We ran transition-state theory on r²SCAN+rVV10 on the reaction H2S(g) → SH* + H* (dissociative adsorption; SH goes to the Ge adatom and H to the Ge rest atom) at an adatom and the nearest rest atom (bare Ge and bare Ge) on clean Ge(111)-(2×2) with adatoms (1.66 nm² simulation cell) (remark: this method missed its lab check on barriers) and found that its log10 of the rate of crossing the barrier in s⁻¹ (from the gas at 1 Torr, per free site, 300 °C) is 3.1, its log10 of the rate of crossing the barrier in s⁻¹ (from the gas at 1 Torr, per free site, 400 °C) is 3.0, its log10 of the rate of crossing the barrier in s⁻¹ (from the gas at 1 Torr, per free site, 500 °C) is 2.9, its log10 of the rate constant of crossing the barrier in s⁻¹ (from the adsorbed state, 300 °C) is 9.5, its log10 of the rate constant of crossing the barrier in s⁻¹ (from the adsorbed state, 400 °C) is 9.7 and its log10 of the rate constant of crossing the barrier in s⁻¹ (from the adsorbed state, 500 °C) is 9.8.
When the etch step (*O)SiF3 + CF3(g) → *O• + SiF3(CF3)(g) (CF3• breaking the last Si-O back bond, from the Si side; once the site has reacted with 1 HF) on amorphous SiO2 (4.1 F nm⁻²) (starting geometry around one Si atom: Si-F bonds of 1.56, 1.56 and 1.57 Å, Si-O bond of 1.60 Å, in a cell of 1.45 nm²) is calculated with transition-state theory on HSE06-D3(BJ)//r²SCAN+rVV10 with a ωB97M-V cluster correction (remark: r2SCAN+rVV10 missed its lab check on barriers; one patch of a glass that a learned potential made; one site of one small amorphous model; semilocal DFT tends to lower or remove radicals' barriers; the products lie above the transition state; the surface is metastable, as it has a lower form), the log10 of the rate of crossing the barrier in s⁻¹ (from the gas at 1 Torr, per free site, 25 °C) is -42.9, the log10 of the rate of crossing the barrier in s⁻¹ (from the gas at 1 Torr, per free site, 250 °C) is -23.9, the log10 of the rate of crossing the barrier in s⁻¹ (from the gas at 1 Torr, per free site, 600 °C) is -13.5, the log10 of the rate constant of crossing the barrier in s⁻¹ (from the adsorbed state, 25 °C) is -36.1, the log10 of the rate constant of crossing the barrier in s⁻¹ (from the adsorbed state, 250 °C) is -15.7 and the log10 of the rate constant of crossing the barrier in s⁻¹ (from the adsorbed state, 600 °C) is -4.8.